Computed values

formula & space group & case & method & remark & result \\
\hline
Ag$_{3}$AsS$_{4}$ (silver tetrathioarsenate) & I$\bar{4}$2m & - & PBEsol & doubtful: the gap is so narrow that the bands may be inverted & orientationally averaged effective hole mass (harmonic average) 0.138 m_0 \\
As2OSe2 & C2/m & - & HSE06+D3 & doubtful & orientationally averaged effective hole mass (harmonic average) 0.595 m_0 \\
ordered SnS$_{0.25}$Se$_{1.75}$ & Cm & - & HSE06+D3(BJ) & doubtful & orientationally averaged effective hole mass (harmonic average) 0.432 m_0 \\
ordered GaSe$_{0.75}$S$_{0.25}$ & C2/m & 2D form, layer number N = 1 & r²SCAN+D3(BJ) & doubtful & orientationally averaged effective hole mass (harmonic average) 3.008 m_0 \\
SrScCuTe$_{3}$ & P2$_{1}$/m & - & MS1 & - & orientationally averaged effective hole mass (harmonic average) 0.453 m_0 \\
La$_{4}$Cs$_{4}$Se$_{3}$STe$_{4}$ & R3m & - & r²SCAN+D4 & - & orientationally averaged effective hole mass (harmonic average) 0.635 m_0; ΔH$_{mix}$ relative to LaCsSeTe (R3m) and LaCsSTe (R3m) 1.032 meV atom⁻¹ \\
YAlN$_{2}$ & Pna2$_{1}$ & - & LDA & - & orientationally averaged effective hole mass (harmonic average) 1.052 m_0 \\
In$_{3}$GaBP$_{2}$As$_{3}$ & C2 & - & r2SCAN & - & orientationally averaged effective hole mass (harmonic average) 0.137 m_0; ΔH$_{mix}$ relative to In$_{3}$Ga$_{2}$P$_{2}$As$_{3}$ (Imm2) and In$_{3}$B$_{2}$P$_{2}$As$_{3}$ (Imm2) -13.16 meV atom⁻¹ \\
AuCl₂K & C2/m, no. 12 & - & r2SCAN & doubtful & orientationally averaged effective hole mass (harmonic average) 2.249 m_0 \\
MgAgCl$_{3}$ & P2$_{1}$/m & - & BEEF-vdW & doubtful & orientationally averaged effective hole mass (harmonic average) 2.020 m_0 \\
TlHgInBr$_{6}$ & P312 & - & LDA & - & orientationally averaged effective hole mass (harmonic average) 0.799 m_0 \\
Ag3Bi3ZrS8 & R-3m & - & r2SCAN & - & orientationally averaged effective hole mass (harmonic average) 0.248 m_0 \\